Computed values

- (21-1) monoclinic HfZr4O surface [C2/c]: r2SCAN specific surface energy 1.98 J m-2
- (101) orthorhombic VMo surface [Cmmm]: r2SCAN specific surface energy 3.07 J m-2
- Hg8Zn3RuTe12 [P1], (001) surface: r²SCAN+rVV10 specific surface energy 0.38 J m-2
- D03 Fe3Ga [Fm-3m], (210) surface: r2SCAN specific surface energy 1.97 J m-2
- (100) orthorhombic NbSeOF7 surface [Pnma]: r²SCAN+rVV10 specific surface energy 0.13 J m-2
- (111) tetragonal iron trialuminide surface [P42/mnm], without spin polarization: r2SCAN specific surface energy 1.86 J m-2
- W2O5 [Cmmm], (110) surface: r2SCAN specific surface energy 0.87 J m-2
- (111) orthorhombic ZrIr surface [Cmcm]: r2SCAN specific surface energy 1.86 J m-2